Calculated properties

Calculations on a neutral Rh-site vacancy in YRh₂Zn₃ (#191) (relative to the pure elements, supercell of 36 atoms) with DFT-LDA (remark: doubtful: it includes the strain energy of another functional's geometry) yield a formation energy of 1.7 eV. Calculations on a neutral O vacancy (5-fold site) in BaO2F (R3m) (32-atom cell, from the pure elements) with SevenNet-0 (machine-learned potential) yield a formation energy of 0.8 eV. Calculations on neutral N at an interstitial site in WRh₃ (#12) (supercell size: 32 atoms, chemical potential limit: Rh-rich) with hybrid DFT (HSE06) (remark: doubtful: it includes the strain energy of another functional's geometry) yield a formation energy of 1.3 eV. Calculations on a neutral Rb-site vacancy in Cs₂RbK₂CuSb₂ (#166) (relative to the pure elements, supercell of 32 atoms) with DFT-LDA (remark: doubtful: it includes the strain energy of another functional's geometry) yield a formation energy of 1.0 eV. With DFT (PBEsol), we obtain for a neutral Pd vacancy (3-fold site) in Sr3Pd4Sb4 (Immm) (33-atom cell, from the pure elements) a formation energy of 1.0 eV. With PET-MAD-S 1.6 (machine-learned potential), we obtain for a neutral Nb vacancy (site 3 of 3) in Nb5Ir7 (Pmm2) (24-atom cell, Ir-rich) a formation energy of 2.1 eV. With PET-OMAD-S (machine-learned potential), we obtain for a neutral Te-site vacancy (site 1 of 3) in ZrTaSeTe₃ (#156) (relative to the pure elements, supercell of 24 atoms) (remark: doubtful: it includes the strain energy of another functional's geometry) a formation energy of 1.9 eV. With r2SCAN+D3(BJ)-ATM, we obtain for a neutral Rb-site vacancy (16-fold site) in Rb₄Au₂O (#12) (relative to the pure elements, supercell of 35 atoms) (remark: doubtful: it includes the strain energy of another functional's geometry) a formation energy of 2.2 eV. Calculations on a neutral Si-site vacancy (site 2 of 2) in ZrSi₃O₈ (#65) (relative to the pure elements, supercell of 24 atoms) with MACE-MPA-0 (machine-learned potential) yield a formation energy of 11.1 eV. With DFT (PBEsol), we obtain for a neutral S-site vacancy (site 3 of 4) in Cd₄ZnS₄Se (#8) (relative to the pure elements, supercell of 30 atoms) a formation energy of 2.9 eV. Calculations on a neutral Ru vacancy in RuAg2Zn5 (Fmmm) (32-atom cell, from the pure elements) with hybrid DFT (HSE06) (remark: doubtful: it includes the strain energy of another functional's geometry) yield a formation energy of 0.9 eV. With DFT (r2SCAN), we obtain for a neutral Cd vacancy (site 2 of 4) in Cd4S3Te (Pm) (32-atom cell, from the pure elements) a formation energy of 4.0 eV. With TPSS, we obtain for a neutral Sc-site vacancy (site 4 of 4) in Sc₉HfAl₂ (#123) (relative to the pure elements, supercell of 24 atoms) (remark: doubtful: it includes the strain energy of another functional's geometry) a formation energy of 2.1 eV. Calculations on a neutral Pt-site vacancy (site 4 of 4) in ScPt₉Sn₂ (#123) (relative to the pure elements, supercell of 24 atoms) with r2SCAN+SOC (remark: doubtful: it includes the strain energy of another functional's geometry) yield a formation energy of 1.2 eV. Calculations on a neutral Al vacancy (site 1 of 2) in InAl3P2As2 (Amm2) (32-atom cell, from the pure elements) with rVV10 (remark: doubtful: it includes the strain energy of another functional's geometry) yield a formation energy of 2.9 eV. Calculations on a neutral Zr interstitial in Zr2N2O (I4/mmm) (25-atom cell, from the pure elements) with optPBE-vdW (remark: doubtful: it includes the strain energy of another functional's geometry) yield a formation energy of 1.8 eV. With DFT-LDA, we obtain for a neutral Au-site vacancy (12-fold site) in Au₇AgSn₂Sb₂ (#12) (relative to the pure elements, supercell of 24 atoms) (remark: doubtful: it includes the strain energy of another functional's geometry) a formation energy of 1.0 eV. With r2SCAN+SOC, we obtain for a neutral Sc interstitial in Sc5Sb4Se (Immm) (30-atom cell, from the pure elements) (remark: doubtful: it includes the strain energy of another functional's geometry) a formation energy of 3.0 eV. Calculations on a neutral Sc-site vacancy (8-fold site) in Sc₄NiCu₃ (#123) (relative to the pure elements, supercell of 32 atoms) with DFT (r2SCAN) yield a formation energy of 2.6 eV. Calculations on a neutral Pt-site vacancy (site 1 of 3) in La₂Pt₄AlGe₃ (#115) (relative to the pure elements, supercell of 30 atoms) with DFT (PBEsol) yield a formation energy of 1.4 eV. With rVV10, we obtain for a neutral Sn-site vacancy (site 3 of 3) in Sn₄Ge₄SSe₇ (#6) (relative to the pure elements, supercell of 32 atoms) a formation energy of 1.9 eV. Calculations on neutral P on the Se site in ScZrPSe (#160) (relative to the pure elements, supercell of 52 atoms) with r2SCAN+D3(BJ) yield a formation energy of 0.5 eV. Calculations on neutral Ge on the Nb site in ZrNbCGe (#164) (relative to the pure elements, supercell of 32 atoms) with DFT-LDA (remark: doubtful: it includes the strain energy of another functional's geometry) yield a formation energy of 4.2 eV. Calculations on a neutral Ta-site vacancy in TaRuPtPd (#47) (relative to the pure elements, supercell of 32 atoms) with r2SCAN+SOC (remark: doubtful: it includes the strain energy of another functional's geometry) yield a formation energy of 3.8 eV.